DFT results

HfTi₂C₃ (Immm) / r2SCAN / nearest neighbours (Ti–C) 2.17 Å / nearest neighbours (Hf–C) 2.23 Å
TmSc₂Cu (Pnma) / r2SCAN / mean Bader basin volume (Tm) 21.7 Å³ / mean Bader basin volume (Sc) 16.4 Å³ / mean Bader basin volume (Cu) 32.0 Å³
MnPd₁₂In₃ (P4/mmm) / r2SCAN / electrons per atom (filled shells, Mn 3d) 5.4 / band centre from the Fermi level (filled shells, Mn 3d) -2.94 eV / electrons per atom (filled shells, Pd 4d) 9.4 / band centre from the Fermi level (filled shells, Pd 4d) -2.54 eV / electrons per atom (filled shells, In 5s) 1.1 / band centre from the Fermi level (filled shells, In 5s) -6.00 eV
Al₂SnS₄ (Cccm) / r2SCAN / nearest neighbours (Al–S) 2.24 Å / nearest neighbours (Sn–S) 3.06 Å